Calculated properties

Crystal  Space group  Case  Functional  Lowest Γ-point phonon frequency excluding acoustic modes (imaginary reported as negative) [1/cm]
C2F6Hg2O6S2  P-1  at 1.5 GPa  rVV10  37.83
SnTiBr6  Fm-3m  -  DFT (LDA)  -65.04
Mg₂Pb₃GeSn₂S₈  C2/m  -  PET-MAD-S 1.6 (machine-learned potential)  -101.6
ordered Cd₀.₇₅Mg₀.₂₅S₀.₂₅Se₀.₇₅  P3m1  -  PET-MAD-S 1.6 (machine-learned potential)  31.16
ScCu5Sb  P4/mmm  -  PET-MAD-S 1.6 (machine-learned potential)  73.33
Zr₂Ni₄GaSb  P3̄m1  -  MACE-MPA-0 (machine-learned potential)  100.2
Au4Ni2Li3  C2/m  -  PET-OMat-S (machine-learned potential)  69.96
HfCuPb  P63/mmc  -  PET-OMat-S (machine-learned potential)  -74.58